Computed values

* InY₆As₂Se₃ [#12]: r²SCAN+rVV10 real permittivity ε′ at 633 nm 2.4, optical dielectric constant (imaginary part, 633 nm) 7.1
* C₁₁H₁₀O₄ [#2]: HSE computed min. direct gap 3.66 eV, computed Eg^SOC 3.58 eV